Simulation summary

formula  symmetry  functional  net spin moment [Bohr magnetons per atom]
orthorhombic Y2FeC2  Pnma  r²SCAN  0.1